Computed values

r²SCAN gives the Ce-Ni-Sn compound Ce2Ni2Sn in #71 an electric field gradient V_zz at Ni of 5.92 ×10²¹ V/m², an asymmetry parameter of the electric field gradient at Ni of 0.48, a Ni NQCC (absolute value) of 23.2 MHz, a max. NQR freq. (Ni) of 12.0 MHz, an electric field gradient V_zz at Sn of -4.54 ×10²¹ V/m² and an asymmetry parameter of the electric field gradient at Sn of 0.65.